Calculated properties

cubic ordered PbHf₀.₅Ti₀.₅O₃ [Fm-3m], -2.25% equibiaxial strain in (001) by PET-MAD-S 1.6+D3(BJ) (machine-learned potential) -> energy difference ΔE with respect to the unstrained lattice 15.99 meV/atom, mean in-plane normal stress in the tension-positive convention -9.207 GPa
GeSe, sheet, +3% biaxial strain in its plane by PBE -> energy difference ΔE with respect to the unstrained lattice 9.949 meV/atom, average in-plane stress σ_2D (+ tensile, − compressive) 1.279 N/m
trigonal Au-Cu compound Au₂Cu [P-3m1], +0.75% equibiaxial strain in (0001) by EAM (force field) -> energy difference ΔE with respect to the unstrained lattice 1.238 meV/atom, mean in-plane normal stress in the tension-positive convention 1.732 GPa
monoclinic Ti₃VO₈ (titanium vanadium oxide) [C2/m], strained +3.6% in shear between [010] and [100] by SevenNet-l3i5 (machine-learned potential) -> energy difference ΔE with respect to the unstrained lattice 3.773 meV/atom, τ 3.170 GPa
hexagonal close-packed ruthenium, +1.5% biaxial strain in (10-10), no Poisson relaxation by EAM (force field) -> energy difference ΔE with respect to the unstrained lattice 5.980 meV/atom, mean in-plane normal stress in the tension-positive convention 3.869 GPa
wurtzite zinc oxide, +1.5% uniaxial deformation along [11-20] by PET-OMat-S+D3(BJ) (machine-learned potential) -> energy difference ΔE with respect to the unstrained lattice 0.982 meV/atom, uniaxial stress (tension positive) 1.668 GPa
rhombohedral ordered Ge₀.₂₅Si₀.₇₅ [R3m], +2.4% equibiaxial strain in (0001) by Tersoff (force field) -> energy difference ΔE with respect to the unstrained lattice 14.83 meV/atom, mean in-plane normal stress in the tension-positive convention 4.638 GPa
CaSc2Si2O8 [P-3c1], -0.8% biaxial strain in the (0001) plane by PBE -> energy difference ΔE with respect to the unstrained lattice 0.768 meV/atom, mean in-plane normal stress in the tension-positive convention -0.965 GPa
orthorhombic TiF₂Br₂ [Cmmm], -2% equibiaxial strain in (010) by PET-OMAD-S+D3(BJ) (machine-learned potential) -> energy difference ΔE with respect to the unstrained lattice 10.24 meV/atom, mean in-plane normal stress in the tension-positive convention -3.679 GPa
orthorhombic Fe-Co-Pt compound Fe₃Co₄Pt [Cmmm], +2.4% uniaxial deformation along [001] by MACE-MPA-0 (machine-learned potential) -> energy difference ΔE with respect to the unstrained lattice 2.697 meV/atom, uniaxial stress (tension positive) 3.182 GPa
tetragonal Ba₂ZrPbO₆ (barium zirconium lead oxide) [I4/m], +1.6% biaxial strain in (001), no Poisson relaxation by PBEsol -> energy difference ΔE with respect to the unstrained lattice 6.593 meV/atom, mean in-plane normal stress in the tension-positive convention 4.618 GPa
orthorhombic ordered MoS₁.₅Se₀.₅ [Pmm2], +3.6% equibiaxial strain in (010) by PBE+D3(BJ) -> energy difference ΔE with respect to the unstrained lattice 34.88 meV/atom, mean in-plane normal stress in the tension-positive convention 8.383 GPa
rhombohedral ordered Ga₀.₈₇₅Al₀.₁₂₅P₀.₂₅As₀.₇₅ [R3], -1.2% equibiaxial strain in (0001) by GFN1-xTB (tight binding) -> energy difference ΔE with respect to the unstrained lattice 2.460 meV/atom, mean in-plane normal stress in the tension-positive convention -1.563 GPa
tetragonal TiMoN (titanium molybdenum nitride) [I-4m2], -1.6% equibiaxial strain in (001) by PET-OMat-S (machine-learned potential) -> energy difference ΔE with respect to the unstrained lattice 7.056 meV/atom, mean in-plane normal stress in the tension-positive convention -6.091 GPa
tetragonal zirconium oxysulfide, -3.6% biaxial strain in (110), no Poisson relaxation by MACE-MPA-0 (machine-learned potential) -> energy difference ΔE with respect to the unstrained lattice 52.38 meV/atom, mean in-plane normal stress in the tension-positive convention -18.55 GPa
zinc-blende gallium arsenide [F-43m], -1% uniaxial deformation along [111] by PBE -> energy difference ΔE with respect to the unstrained lattice 0.891 meV/atom, uniaxial stress (tension positive) -1.189 GPa